DFT results

Formula & Symmetry & Functional & Remark & Mixing energy relative to MgTe and MgS in the P63mc structure [meV/atom] \\
\hline
Mg$_{6}$Te$_{5}$S & P31m & TPSS & doubtful: it includes the strain energy of another functional's geometry & 14.56 \\